Within DFT-r2SCAN, Rb₂KNpO₅ (space group Immm) is found to have a n(Np 5f) per atom summed over filled states of 3.5, an occupied Np 5f band centre relative to the VBM of -2.03 eV, a n(O 2p) per atom summed over filled states of 4.7 and an occupied O 2p band centre relative to the VBM of -2.00 eV.

Within DFT-r2SCAN, BaNiCuSi (space group P3̄m1) is found to have a n(Si 3p) per atom summed over filled states of 3.7 and a barycentre of the filled part of the Si 3p band referenced to the Fermi energy of -3.12 eV.

KUVCl₆ (space group P3̄1c) was studied in r2SCAN+U+rVV10, where its n(K 3p) per atom summed over filled states equals 5.9, its occupied K 3p band centre relative to the VBM equals -14.53 eV, its n(U 6d) per atom summed over filled states equals 1.3, its occupied U 6d band centre relative to the VBM equals -5.38 eV, its n(U 5f) per atom summed over filled states equals 3.3 and its occupied U 5f band centre relative to the VBM equals -0.09 eV.

Y₄CuZn₂Ga (space group R3̄m) was studied in DFT-r2SCAN, where its n(Ga 4s) per atom summed over filled states equals 1.2, its barycentre of the filled part of the Ga 4s band referenced to the Fermi energy equals -6.35 eV, its n(Ga 4p) per atom summed over filled states equals 2.7 and its barycentre of the filled part of the Ga 4p band referenced to the Fermi energy equals -1.88 eV.

Within r2SCAN+rVV10, Cs2NaCmBr6 (space group Fm-3m) is found to have a n(Cs 5p) per atom summed over filled states of 6.0, an occupied Cs 5p band centre relative to the VBM of -6.76 eV, a Cm 6d PDOS per atom integrated over occupied states of 1.8, a Cm 5f PDOS per atom integrated over occupied states of 7.1, a centroid of the occupied Cm 5f PDOS (VBM set to zero) of -1.58 eV and a n(Br 4p) per atom summed over filled states of 5.5.

Ba₂Ag₃Al₅ (space group Ibam) was studied in DFT-r2SCAN, where its n(Ba 5p) per atom summed over filled states equals 6.0, its barycentre of the filled part of the Ba 5p band referenced to the Fermi energy equals -13.37 eV, its n(Ag 4d) per atom summed over filled states equals 9.8, its barycentre of the filled part of the Ag 4d band referenced to the Fermi energy equals -5.27 eV, its n(Al 3p) per atom summed over filled states equals 2.5 and its barycentre of the filled part of the Al 3p band referenced to the Fermi energy equals -2.39 eV.

Within DFT-r2SCAN, Ag₂Al₂SnS₆ (space group C2/m) is found to have a n(S 3p) per atom summed over filled states of 4.7 and an occupied S 3p band centre relative to the VBM of -2.37 eV.

Within DFT-r2SCAN, Sc₁₁Ir₄Ga₉ (space group Cmmm) is found to have a n(Sc 3d) per atom summed over filled states of 1.9, a barycentre of the filled part of the Sc 3d band referenced to the Fermi energy of -2.11 eV, a n(Ir 5d) per atom summed over filled states of 8.0, a barycentre of the filled part of the Ir 5d band referenced to the Fermi energy of -2.93 eV, a n(Ga 4s) per atom summed over filled states of 1.2 and a barycentre of the filled part of the Ga 4s band referenced to the Fermi energy of -6.56 eV.

PZT 75/25 (space group P1) was studied in DFT-r2SCAN, where its n(Pb 6s) per atom summed over filled states equals 1.8, its occupied Pb 6s band centre relative to the VBM equals -5.52 eV, its n(Pb 6p) per atom summed over filled states equals 0.9, its occupied Pb 6p band centre relative to the VBM equals -2.98 eV, its n(Zr 4d) per atom summed over filled states equals 1.8 and its occupied Zr 4d band centre relative to the VBM equals -3.35 eV.

Within DFT-r2SCAN, CsLiCdP2O7 (space group Pmc21) is found to have a n(Cs 5p) per atom summed over filled states of 6.0, an occupied Cs 5p band centre relative to the VBM of -5.82 eV, a n(Cd 4d) per atom summed over filled states of 9.9, an occupied Cd 4d band centre relative to the VBM of -6.10 eV, a n(P 3p) per atom summed over filled states of 1.1 and an occupied P 3p band centre relative to the VBM of -4.92 eV.

BaAu₂In₃ (space group C2/m) was studied in DFT-r2SCAN, where its n(Ba 5p) per atom summed over filled states equals 6.0, its barycentre of the filled part of the Ba 5p band referenced to the Fermi energy equals -13.78 eV, its n(Au 5d) per atom summed over filled states equals 9.7, its barycentre of the filled part of the Au 5d band referenced to the Fermi energy equals -4.72 eV, its n(In 5s) per atom summed over filled states equals 1.3 and its barycentre of the filled part of the In 5s band referenced to the Fermi energy equals -5.36 eV.

Within r2SCAN+rVV10, AgNb₄S₈ (space group R3m) is found to have a n(Ag 4d) per atom summed over filled states of 9.8, a barycentre of the filled part of the Ag 4d band referenced to the Fermi energy of -4.47 eV, a n(Nb 4d) per atom summed over filled states of 4.0, a n(S 3p) per atom summed over filled states of 4.4 and a barycentre of the filled part of the S 3p band referenced to the Fermi energy of -3.43 eV.